First-principles data

Formula	Space group	Functional	Result
C$_8$H$_{24}$Br$_2$N$_4$	P2$_1$/c	r²SCAN+rVV10	hole mass (at 2° from [101]) 3.0 m_e; hole mass (along b) 6.4 m_e; hole mass (at 25° from [10−1]) 14 m_e
ZnTiVP$_3$O$_{12}$	Cc	r²SCAN+U	hole mass (at 12° from c) 6.7 m_e; hole mass (along b) 6.7 m_e; hole mass (at 12° from the normal to the bc plane) 32 m_e